At the r2SCAN meta-GGA level, Zr3NbZn2 (space group Cmmm, no. 65) shows a unscreened plasma energy of free electrons of 2.59 eV, a least unscreened plasma energy over polarisations of 2.50 eV, a lowest plasmon of 16.03 eV, a sunlight absorbed by an opaque piece of 40 %, a daylight through a 10 nm film of 19 % and a width of hyperbolic range of 0.00 eV.
According to r2SCAN meta-GGA, Sr2Zn3Ga4Al (space group P-4m2, no. 115) has a unscreened plasma energy of free electrons of 5.41 eV, a least unscreened plasma energy over polarisations of 4.03 eV, a lowest plasmon of 12.63 eV, a sunlight absorbed by an opaque piece of 39 %, a daylight through a 10 nm film of 22 % and a width of hyperbolic range of 0.00 eV.
At the r2SCAN meta-GGA level, La2Au3Zn (space group Fmmm, no. 69) shows a unscreened plasma energy of free electrons of 4.33 eV, a least unscreened plasma energy over polarisations of 3.95 eV, a lowest plasmon of 11.79 eV, a plasmonic quality −ε1/ε2 at 633 nm of 1.3, a sunlight absorbed by an opaque piece of 33 % and a daylight through a 10 nm film of 44 %.
According to r2SCAN meta-GGA, LaAu6Al4 (space group P-6m2) has a unscreened plasma energy of free electrons of 5.05 eV, a least unscreened plasma energy over polarisations of 4.70 eV, a lowest plasmon of 11.88 eV, a plasmonic quality −ε1/ε2 at 633 nm of 0.46, a sunlight absorbed by an opaque piece of 34 % and a daylight through a 10 nm film of 24 %.
According to r2SCAN meta-GGA, spinel CuRh2Se4 has a unscreened plasma energy of free electrons of 1.93 eV, a sunlight absorbed by an opaque piece of 56 %, a daylight through a 10 nm film of 28 % and a mean interband ε2 from 800 to 2500 nm of 12.
According to r2SCAN meta-GGA, Sc3Pt3Al2 (space group P63/mcm) has a unscreened plasma energy of free electrons of 3.58 eV, a lowest plasmon of 14.49 eV, a plasmonic quality −ε1/ε2 at 633 nm of 0.16, a sunlight absorbed by an opaque piece of 42 %, a daylight through a 10 nm film of 31 % and a width of hyperbolic range of 0.00 eV.
According to r2SCAN+rVV10, Y4Te7 (space group P-42m) has a unscreened plasma energy of free electrons of 3.77 eV, a least unscreened plasma energy over polarisations of 0.68 eV, a lowest plasmon of 1.42 eV, a width of clear window above plasmon of 0.00 eV, a sunlight absorbed by an opaque piece of 61 % and a daylight through a 10 nm film of 60 %.
At the r2SCAN meta-GGA level, Ni5B2P (space group I4/mcm, no. 140) shows a unscreened plasma energy of free electrons of 4.13 eV, a least unscreened plasma energy over polarisations of 3.52 eV, a lowest plasmon of 22.28 eV, a plasmonic quality −ε1/ε2 at 633 nm of 0.20, a sunlight absorbed by an opaque piece of 43 % and a daylight through a 10 nm film of 32 %.
At the r2SCAN meta-GGA level, CaBe2Ge2 (space group P4/nmm, no. 129) shows a unscreened plasma energy of free electrons of 5.34 eV, a least unscreened plasma energy over polarisations of 1.81 eV, a lowest plasmon of 15.57 eV, a sunlight absorbed by an opaque piece of 48 %, a daylight through a 10 nm film of 38 % and a width of hyperbolic range of 0.28 eV.
At the r2SCAN meta-GGA level, ScZr3Ni2 (space group Pmc2_1, no. 26) shows a unscreened plasma energy of free electrons of 2.40 eV, a least unscreened plasma energy over polarisations of 1.92 eV, a lowest plasmon of 15.02 eV, a plasmonic quality −ε1/ε2 at 633 nm of 0.05, a sunlight absorbed by an opaque piece of 42 % and a daylight through a 10 nm film of 24 %.
At the r2SCAN meta-GGA level, Ni3ZnGa2 (space group P4/mmm, no. 123) shows a unscreened plasma energy of free electrons of 6.63 eV, a least unscreened plasma energy over polarisations of 6.42 eV, a lowest plasmon of 15.40 eV, a plasmonic quality −ε1/ε2 at 633 nm of 0.34, a sunlight absorbed by an opaque piece of 38 % and a daylight through a 10 nm film of 42 %.
According to r2SCAN meta-GGA, Mg2ZrRh (space group P4mm, no. 99) has a unscreened plasma energy of free electrons of 3.62 eV, a least unscreened plasma energy over polarisations of 3.05 eV, a lowest plasmon of 13.10 eV, a plasmonic quality −ε1/ε2 at 633 nm of 0.15, a sunlight absorbed by an opaque piece of 44 % and a daylight through a 10 nm film of 31 %.